Calculated properties

Formula; Symmetry; System; Functional; Remark; Result; expt.
TlBa2TaO6; R-3; -; HSE; -; calculated least direct gap 4.07 eV; -
Cs3GaF6; Fm-3m; -; GGA-PBE; -; magnetic moment 0.0 μB per atom; -
ClCo4O9P2; P-1; -; r2SCAN+U; -; "density 4.06 g/cm³; energy above competing phases 23 meV/atom"; -
CuRbTe; P6_3/mmc; -; HSE; -; calculated least direct gap 1.51 eV; -
Cu2O2Sr; I4_1/amd; -; r2SCAN+rVV10; -; formation energy -1.5 eV per atom; -
BiInTe3; P3m1; -; r2SCAN+rVV10; -; calculated band gap 0.8 eV; -
colquiriite-type CaCoF6Li; -; spin polarisation off; r²SCAN; -; "density 3.67 g/cm³; cohesive energy 4.54 eV/atom"; -
PtI4; P3121; -; r2SCAN+rVV10; -; "density 6.43 g/cm³; cohesive energy 2.51 eV/atom"; PtI4 (phase not stated): density 6.064 g/cm³ (298 K), cohesive energy 2.22 eV per atom (heats of formation)
Ag2CoNiO4; P2/m; -; r²SCAN; -; calculated band gap 0.0 eV; -
BaMgBiBr; P-3m1; -; r2SCAN+rVV10; -; volume 36 Å³ per atom; -
Mn3Cd3As2Te3; Imm2; -; r2SCAN+rVV10; -; formation energy -0.4 eV per atom; -
Ba2SrWO6; C2/m; -; r²SCAN; -; magnetic moment 0.0 μB per atom; -
CsMnTe2; I-4m2; compare: mixture; PBEsol against the same mixture; -; energy in PBEsol above the mixture of its competing phases 148 meV per atom; -
cubic CsF3Mn; Pm-3m; -; r²SCAN; -; bulk modulus 69 GPa; -
CrO6U; Cccm; spin polarisation off; r2SCAN+U; -; calculated band gap 2.0 eV; -
GdCrBeB6; Imm2; -; GGA-PBE; -; bulk modulus 201 GPa; -
LiSrP; P63/mmc; -; r²SCAN; -; volume 22 Å³ per atom; -
GeRuTa; P-62m; -; GGA-PBE; -; "density 12.61 g/cm³; cohesive energy 6.55 eV/atom; states at Fermi level 0.74 per eV per atom"; -
γ-HZr; -; -; r²SCAN; -; magnetic moment 0.0 μB per atom; -
HoFeO3; Pnma; -; r2SCAN+U; 4f moments left out; magnetic moment 0.0 μB per atom; saturation moment per atom 0.0082 μB (orthoferrite, in a saturating field, weak ferromagnetic moment of canted antiferromagnet)
Ba2Sn6Te9; P-31m; -; r²SCAN; -; "density 5.75 g/cm³; energy above competing phases 75 meV/atom; cohesive energy 3.21 eV/atom; states at Fermi level 0.82 per eV per atom"; -
Br2ORb4; I4/mmm; -; derived from G₀W₀@HSE06; -; widening of HSE06's gap by G0W0 1.27 eV; -
F5NNa3V; P-1; -; r2SCAN+U; -; formation energy -2.7 eV per atom; -
ZnAsO2Br; P1; -; HSE06+D3; -; magnetic moment 0.0 μB per atom; -